Calculated properties

r²SCAN+rVV10 gives the (210) face of rock-salt BaSe (Fm-3m, no. 225) (terminated by BaSe over BaSe) an energy of filled surface states above the top of the valence band of 0.19 eV and an azimuthally averaged tensile surface stress of 0.3 N/m.
r²SCAN+U predicts that the (100) face of V$_{3}$MgO$_{7}$ (Pnma, no. 62) (terminated by Mg over 2 O, O and 2 V) has a sphere-integrated magnetic moment of the topmost vanadium atoms of 0.75 μB.
DFT (r2SCAN) predicts that the (001) face of Cu$_{2}$BaSi$_{2}$O$_{7}$ (Pnma, no. 62) (terminated by 2 O over 2 Cu, from the bulk band edges) has a conduction band minimum below the vacuum level of 4.2 eV.
r²SCAN+rVV10 gives the (210) face of BiSbTe (Pnma, no. 62) (terminated by Te over Bi, Sb and Te) an E$_{surf}$ of 0.5 J/m2.
r²SCAN+rVV10 predicts that the (11-2) face of Ba$_{6}$TeSe$_{2}$S$_{3}$ (C2/m, no. 12) (terminated by Ba over Ba$_{4}$TeSe$_{2}$S$_{3}$) has an E$_{surf}$ of 0.4 J/m2.
DFT (r2SCAN) predicts that the (101) surface of BaNi2Ge2 (I4/mmm) (ending in half a plane of Ba over Ni) has an outward displacement of the outermost Ba atoms relative to the slab centre of -0.21 Å.
DFT (r2SCAN) predicts that V$_{3}$S$_{5}$ (P1, no. 1) has a magnetic moment per atom of 0.0 μ_B/atom.
PBE0 predicts that a Ge atom occupying an Al lattice site next to a N atom occupying an O lattice site in α-Al$_{2}$O$_{3}$ (R-3c, no. 167) has a metastable E(3+/2+) - E$_{VBM}$ of 0.87 eV.
r²SCAN with HSE06 band edges gives interstitial Al in AlN (P42/mnm) a PL FWHM (300 K, hole capture, initial charge +2) of 0.79 eV.
r²SCAN with HSE06 band edges predicts that Fe on Zn's site in SrZn2As2 (P-3m1) has a PL FWHM (300 K, hole capture, initial charge -1) of 0.25 eV.
DFT (r2SCAN) gives a random solid solution of Pb$_{0.25}$Rh$_{0.75}$O$_{2}$ (P4$_{2}$/mnm, no. 136) a site-averaged size of the atomic-sphere spin moment on rhodium of 0.44 μB and a site-averaged size of the atomic-sphere spin moment on oxygen of 0.14 μB.
hybrid DFT (HSE06) predicts that PdH2S4O14 (P21/c) has a theoretical E$_{g}$ (monolayer) of 3.42 eV.
r²SCAN with HSE06 band edges predicts that a F atom occupying an O lattice site in WCa$_{3}$O$_{6}$ (P2$_{1}$/c, no. 14) (atomic position 4e: 0.26, 0.73, 0.43) (remark: further charges may be stable) has an E(+/0) - E$_{VBM}$ of 3.87 eV and an E$_{CBM}$ - E(+/0) of 0.81 eV.
DD-RSH-CAM predicts that an O atom occupying a P lattice site in skutterudite IrP$_{3}$ has an E(0/-) - E$_{VBM}$ of 0.00 eV and an E$_{CBM}$ - E(0/-) of 0.51 eV.
DFT (r2SCAN) predicts that a random solid solution of AlRhO$_{3}$ (R-3c, no. 167) has an energy of mixing of 54.7 meV/atom, a symmetric Margules parameter W of 0.547 eV per shared site, a theoretical density of 6.16 g/cm^3 and a volume in excess of the Vegard's law prediction of 0.9 %.
r²SCAN+U+rVV10 predicts that the (100) face of W$_{6}$PCl$_{17}$ (C2, no. 5) (terminated by Cl over 3 Cl) has an outward displacement of the outermost Cl atoms relative to the slab centre of -0.01 Å.